Computed values

## ordered CsSn₀.₅Ge₀.₅Br₂Cl (space group #47)
PBE+D3 results
reciprocal of the direction-averaged inverse hole effective mass: 0.060 mₑ

## ordered InSe₀.₅S₀.₅ (space group #164)
LDA results
reciprocal of the direction-averaged inverse hole effective mass: 0.124 mₑ

## GaAlS₃ (space group #161)
r2SCAN+D4 results
reciprocal of the direction-averaged inverse hole effective mass: 0.625 mₑ
isotropic shear modulus μ (Hill approximation): 47.93 GPa
polycrystalline Young's modulus (Hill): 124.8 GPa
C11: 182.8 GPa
C12: 81.59 GPa
C13: 57.31 GPa

## ScInO₃ (space group #155)
PBE results
reciprocal of the direction-averaged inverse hole effective mass: 1.386 mₑ

## LaYTa₂O₈ (space group #3)
PBEsol results
reciprocal of the direction-averaged inverse hole effective mass: 2.071 mₑ

## K3NaBa2Sn2O8 (space group P1)
PBEsol results
remark: doubtful
reciprocal of the direction-averaged inverse hole effective mass: 2.643 mₑ

## HfSn₅C₆ (space group #157)
SCAN results
reciprocal of the direction-averaged inverse hole effective mass: 0.390 mₑ

## KY₂AgO₄ (space group #12)
PBE results
reciprocal of the direction-averaged inverse hole effective mass: 1.740 mₑ

## PbCdSeTe (space group #160)
r2SCAN results
reciprocal of the direction-averaged inverse hole effective mass: 0.478 mₑ

## ordered W₀.₅Mo₀.₅S₁.₅Se₀.₅ (space group #8), nanosheet, layer count 2
LDA results
reciprocal of the direction-averaged inverse hole effective mass: 1.199 mₑ

## ordered InSe₀.₇₅S₀.₂₅ (space group #160)
r2SCAN+rVV10 results
reciprocal of the direction-averaged inverse hole effective mass: 0.230 mₑ

## ordered PbSe₀.₆₂₅S₀.₃₇₅, nanosheet
r2SCAN results
reciprocal of the direction-averaged inverse hole effective mass: 0.167 mₑ

## PtPdSe2S2 (space group Pc), sheet, 1 layer
GLLB-SC results
reciprocal of the direction-averaged inverse hole effective mass: 0.849 mₑ

## SnPtS₃Se (space group #6), nanosheet, layer count 2
LDA results
reciprocal of the direction-averaged inverse hole effective mass: 0.729 mₑ

## InAlO3 (space group R3c)
LAK results
reciprocal of the direction-averaged inverse hole effective mass: 2.931 mₑ

## MgCd₄HgS₆ (space group #8)
LAK results
reciprocal of the direction-averaged inverse hole effective mass: 0.511 mₑ

## YAlO3 (space group R32)
PBEsol results
remark: doubtful
reciprocal of the direction-averaged inverse hole effective mass: 1.680 mₑ

## Ag2AlF5 (space group P4/mmm)
RPBE results
remark: doubtful
reciprocal of the direction-averaged inverse hole effective mass: 2.671 mₑ

## FePCl (space group #31)
PBE results
remark: doubtful
reciprocal of the direction-averaged inverse hole effective mass: 2.433 mₑ

## ScAl₂InO₆ (space group #8)
LDA results
remark: doubtful
reciprocal of the direction-averaged inverse hole effective mass: 1.715 mₑ

## low quartz (SiO₂)
RPBE results
remark: doubtful
reciprocal of the direction-averaged inverse hole effective mass: 3.329 mₑ

## ordered Cd₀.₂₅Mg₀.₅Zn₀.₂₅Se (space group #111)
WC results
reciprocal of the direction-averaged inverse hole effective mass: 0.345 mₑ
isotropic shear modulus μ (Hill approximation): 16.11 GPa
polycrystalline Young's modulus (Hill): 43.68 GPa
ω_max(Γ) of the simulation cell: 300.8 1/cm
VRH Poisson's ratio: 0.355
longitudinal wave speed cL in a polycrystal: 4.096 km/s

## MgGeBr₆ (space group #146)
PBEsol+D3(BJ) results
remark: doubtful
reciprocal of the direction-averaged inverse hole effective mass: 1.438 mₑ

## Mg2Ge2As3P (space group C2)
PBE results
reciprocal of the direction-averaged inverse hole effective mass: 0.162 mₑ
energy relative to the composition-weighted average of MgGeP₂ and MgGeAs₂ in their I4̄2d forms: 2.185 meV atom⁻¹

## TiRuO3 (space group R3c)
revPBE results
reciprocal of the direction-averaged inverse hole effective mass: 1.002 mₑ

## ordered Ga₀.₅Al₀.₅P₀.₅Sb₀.₅ (space group #160)
PBEsol+D3(BJ) results
remark: doubtful: the gap is so narrow that the bands may be inverted
reciprocal of the direction-averaged inverse hole effective mass: 0.124 mₑ

## ordered MoS₁.₅Te₀.₅, nanosheet
r2SCAN results
remark: doubtful
reciprocal of the direction-averaged inverse hole effective mass: 1.593 mₑ

## MgCdZn2O4 (space group Amm2)
r2SCAN results
reciprocal of the direction-averaged inverse hole effective mass: 0.663 mₑ
isotropic shear modulus μ (Hill approximation): 28.59 GPa
polycrystalline Young's modulus (Hill): 79.35 GPa
ω_max(Γ) of the simulation cell: 590.1 1/cm
energy relative to the composition-weighted average of MgZnO₂ and CdZnO₂ in their Cmmm forms: 17.30 meV atom⁻¹
VRH Poisson's ratio: 0.388

## W₂MoS₅Se (space group #8)
PBE+D3(BJ) results
reciprocal of the direction-averaged inverse hole effective mass: 0.675 mₑ

## CdInAlO₄ (space group #160)
PBE+D3 results
reciprocal of the direction-averaged inverse hole effective mass: 3.013 mₑ

## HfTi2Ni3Sn3 (space group Imm2)
PBEsol results
reciprocal of the direction-averaged inverse hole effective mass: 0.811 mₑ

## SnSi₂Ge₃ (space group #31)
r2SCAN results
remark: doubtful: the gap is so narrow that the bands may be inverted
reciprocal of the direction-averaged inverse hole effective mass: 0.205 mₑ